At the transition-state theory on HSE06-D3(BJ)//r²SCAN+rVV10 level, bis(ethylcyclopentadienyl)ruthenium adsorbed on a full inhibitor layer of trichloro(propyl)silane (bound by Si(nPr)Cl3 + H* → SiC3H7Cl2* + HCl; 2.6 per nm²) on amorphous Si3N4 surface with 4.3 NH2 nm⁻² and 4.3 NH nm⁻² (simulation cell cross-section 1.16 nm²) (remark: not checked against measurements; one patch of a glass that a learned potential made; the slab has a lower form; with estimated vibrations) shows an Arrhenius E_a for molecular desorption at 250 °C of 0.79 eV, a decadic logarithm of the molecular desorption rate constant in s⁻¹ at 150 °C of 8.8, a decadic logarithm of the molecular desorption rate constant in s⁻¹ at 250 °C of 10.6 and a decadic logarithm of the molecular desorption rate constant in s⁻¹ at 350 °C of 11.8.
According to rev-vdW-DF2, AlH2(N(CH3)2) adsorbed on Al-terminated Al3Ti(110) (remark: some starts fell apart, so it may be short-lived) has a maximum Al-H bond length within the adsorbate of 1.83 Å.